DFT results

Formula & Symmetry & Method & Basal spacing of the crystal [Å] & Minimum interatomic separation between neighbouring layers [Å] \\
\hline
LaSbOTe2 & P4/nmm, #129 & r2SCAN+rVV10 & 15.55 & 3.67 \\
SiNF & Pmn21 & r2SCAN+rVV10 & 4.82 & 2.87 \\
AgTa2Se2S4 & C2/m & r2SCAN+rVV10 & 5.96 & 3.54 \\
GeAsP & P1, #1 & r2SCAN+rVV10 & 5.26 & 3.36 \\
NbS2Cl2 & C2/m & r2SCAN+rVV10 & 6.23 & 3.48 \\
MgBi2 & Cmcm & r2SCAN+rVV10 & 5.96 & 3.93 \\
Lu(OH)2Cl & P21/m & r2SCAN+rVV10 & 6.30 & 2.45 \\
Ba6AuN2 & C2/m & r2SCAN+rVV10 & 7.44 & 4.78 \\
AuSn2Bi & Cmcm, #63 & r2SCAN+rVV10 & 14.25 & 3.50 \\
Ba3RhZn & Pmmn, #59 & r2SCAN+rVV10 & 5.65 & 4.13 \\
NiBi3Te & P21/m, #11 & r2SCAN+rVV10 & 8.20 & 3.55 \\
Nb5V3S20 & Cm, #8 & r2SCAN+rVV10 & 7.99 & 3.22 \\
NpSe2Cl2 & C2/m, #12 & r2SCAN+rVV10 & 6.21 & 3.34 \\
BaSr3Ir & P21, #4 & r2SCAN+rVV10 & 8.67 & 4.38 \\
AgNbO(SeO3)2 & Cmcm, #63 & r2SCAN+rVV10 & 5.35 & 2.81 \\
C6H8CdN10O4 & C2/c & r2SCAN+rVV10 & 4.14 & 1.84 \\
InBr2F & Immm & r2SCAN+rVV10 & 6.33 & 3.86 \\
C12H10Cl2Cu2N2 & P21/c, #14 & r2SCAN+rVV10 & 5.32 & 2.24 \\
DyCl3 & Cmcm & r2SCAN+rVV10 & 5.88 & 3.65 \\
VWTe4 & Cm & r2SCAN+rVV10 & 6.72 & 3.75 \\
Ba6IrIn & C2/m, #12 & r2SCAN+rVV10 & 6.48 & 4.26 \\
SrAt3 & P21/m, #11 & r2SCAN+rVV10 & 10.95 & 4.40 \\
NpSb2O6 & C2/m, #12 & r2SCAN+rVV10 & 4.90 & 2.91 \\
C12H10MgO5S & C2/c, #15 & r2SCAN+rVV10 & 9.28 & 1.72 \\